Computed values

Crystal  Symmetry  System  Functional  Remark  Energy of formation [eV]
ScInGa2O6  P-3m1, no. 164  V_Ga^{×}, pure-element reservoirs, 30-atom supercell  MACE-MPA-0 (machine-learned potential)  -  8.7
Mo3C2P  R32, no. 155  V_C^{×}, pure-element reservoirs, 24-atom supercell  MACE-MPA-0 (machine-learned potential)  -  0.6
MoSSe  P-6m2  neutral Li interstitial, 36-atom cell, from the pure elements  MACE-MPA-0 (machine-learned potential)  doubtful: it includes the strain energy of another functional's geometry  -1.5
Y3ScCu4  Im-3m, no. 229  V_Y^{×}, pure-element reservoirs, 32-atom supercell  r2SCAN meta-GGA  -  2.4
MgMn3Te4  P-4m2, no. 115  Mn_Mg^{×}, pure-element reservoirs, 32-atom supercell  PET-OMat-S (machine-learned potential)  -  1.7
TiPtSe4  P-3m1, no. 164  V_Ti^{×}, pure-element reservoirs, 24-atom supercell  rev-vdW-DF2  doubtful: it includes the strain energy of another functional's geometry  4.8
silver tetrafluoroaurate  I4/mcm, no. 140  V_F^{×}, pure-element reservoirs, 24-atom supercell  SevenNet-l3i5 (machine-learned potential)  -  2.3
nickel antimonide sulfide  P2_13, no. 198  V_S^{×}, pure-element reservoirs, 24-atom supercell  r2SCAN meta-GGA  -  2.0